DFT results

Within r²SCAN on HSE06 geometries, the Rhᵢ defect in diamond cubic silicon (space group Fd3̄m, No. 227) (charge 0, spin 1/2, about C2v symmetry, nucleus: Si with 4 Si at 2.34 to 2.36 Å, 4.84 Å from the atom with the most spin, mean of 2 alike) (remark: sensitive to the k-mesh; the isotropic part lacks core polarization) is found to have an isotropic HFCC of ²⁹Si of 3.85 MHz and an anisotropic ²⁹Si hyperfine constant b (A∥ = a + 2b) of 0.22 MHz.

Within DD-PBE0 on HSE06 geometries, the V(Si)-Hᵢ complex in zinc blende silicon carbide (3C polytype, charge 0, spin 3/2, about C3v symmetry, nucleus: Si with 4 C at 1.85 to 1.90 Å, 1.85 Å from the atom with the most spin, mean of 3 alike) (remark: a state with opposed spins is lower; not HSE06's ground state; the isotropic part lacks core polarization) is found to have an isotropic HFCC of ²⁹Si of 10.1 MHz and an anisotropic ²⁹Si hyperfine constant b (A∥ = a + 2b) of 0.12 MHz.